| Compound | Case | Functional | Work function Φ [eV] |
|---|---|---|---|
| Fe-Co compound Fe₄Co | (100) film, ~11 Å slab cut parallel to the {211} planes of the cubic parent structure | DFT-PBE | 4.15 |